Computed values

wurtzite GaAs (10-10) surface, 13.9 Å film
functional: PET-OMAD-S+D3(BJ) (machine-learned potential)
surface energy: 0.86 J/m2
observed: GaAs (F-43m): surface energy 0.87 J/m² ((110) face, fracture energy, fracture experiments)

TaNb4N5 in P-6m2
functional: DFT (LDA)
remark: doubtful: it includes the strain energy of another functional's geometry
formation energy: -1.57 eV/atom

ordered AlP0.5As0.25Sb0.25 in R3m, neutral arsenic-on-aluminum antisite defect (next to 4 P), 32-atom cell, from the pure elements
functional: DFT-r2SCAN
formation energy: 2.75 eV

ordered Mg0.75Zn0.25SiO3 in C2
functional: PBE+D3(BJ)
remark: doubtful
hole mass (harmonic mean over directions): 4.211 m_e

WGeSi in Amm2, gallium replacing germanium (next to 5 Ge and 5 W), 1 in 8
functional: DFT-PBEsol
density of states within about 0.4 eV of the Fermi level: 0.222 states/eV per atom

CaF2-type CoSi2 (111) surface, 15.5 Å film
functional: rVV10
work function: 5.19 eV
observed: CoSi2 (Fm-3m): work function 4.55 eV (polycrystal)

wurtzite BAs in P63mc
functional: DFT-PBE
lattice constant a: 3.389 Å
lattice constant c: 5.608 Å

PdPt3 in Pm-3m
functional: MACE-MPA-0 (machine-learned potential)
shear modulus (Hill average): 57.51 GPa
Young's modulus (Hill average): 159.1 GPa
highest zone-centre vibration of the computed cell: 191.7 cm⁻¹
energy of mixing from Pt and Pd in the Fm-3m structure: -26.05 meV/atom
Poisson's ratio (Hill average): 0.383
longitudinal speed of sound in a polycrystal: 4.056 km/s

SbAsO4, sheet
functional: DFT-PBEsol
electron effective mass: 0.57 m_e

ordered YSc0.5Al0.5N2 in R3m, carbon replacing nitrogen (next to 3 Al and 3 Y), 1 in 16
functional: DFT-HSE06
calculated widest gap near the Fermi level: 0.832 eV
calculated gap between filled and empty levels: 0.832 eV
net spin moment of the cell: 0.998 μB
largest spin moment on one atom: 0.310 μB

zinc blende Si0.5Ge0.5
functional: PET-OMat-S (machine-learned potential)
volume: 21.9 Å³/atom

β-InSe in P63/mmc, Zn substituting for In, 1 in 16
functional: PBE0
remark: doubtful
net spin moment of the cell: 0.500 μB
largest spin moment on one atom: 0.045 μB

Ag2BiNbO6 in R3
functional: DFT-PBE
volume: 14.4 Å³/atom

Al4P3As in Pm
functional: DFT-PBEsol
lattice constant a: 9.570 Å
lattice constant b: 3.909 Å
lattice constant c: 9.573 Å

Al2AsN (010) surface in Cm, 3.6 Å film
functional: DFT (LDA)
ionization potential: 5.64 eV

CdZn5S3Se3 in P3m1, gallium replacing zinc (site 5 of 5), 5% Ga
functional: WC
remark: doubtful: the moment doesn't fit the electron count, so bands are partly filled on this k-mesh
net spin moment of the cell: 0.547 μB
largest spin moment on one atom: 0.144 μB

ordered Bi2Te2.5S0.5, 2D slab
functional: DFT-HSE06
calculated band gap: 1.44 eV

ThCr2Si2-type BaRu2As2 in I4/mmm, neutral Ba interstitial, 25-atom cell
functional: DFT (LDA)
density of states within about 0.4 eV of the Fermi level: 0.387 states/eV per atom

wurtzite InP (11-20) surface, 4.2 Å film
functional: DFT-PBE
surface energy: 0.44 J/m2
observed: InP (F-43m): surface energy 0.86 J/m² (single crystal, (110) face, indentation bend fracture)

HfWO4 in Pc, F substituting for O (site 4 of 4), 1 in 16
functional: DFT-PBEsol
density of states within about 0.4 eV of the Fermi level: 0.349 states/eV per atom

Al4AsPS3 in P-6m2
functional: PET-OMAD-S (machine-learned potential)
elastic constant C44: 2.56 GPa
highest zone-centre vibration of the computed cell: 396.4 cm⁻¹

ordered Si0.5Ge2.5N4 in Pm
functional: revPBE+D3(BJ)
volume: 12.1 Å³/atom

ordered InAs0.8Sb0.2 in Cm, neutral indium-on-arsenic antisite defect (site 1 of 4), 30-atom cell
functional: DFT-PBEsol
net spin moment of the cell: 0.013 μB
largest spin moment on one atom: 0.001 μB

RbPb2AsBr2 in P-6m2
functional: DFT-PBEsol
remark: without LO-TO splitting
highest zone-center phonon: 143 cm-1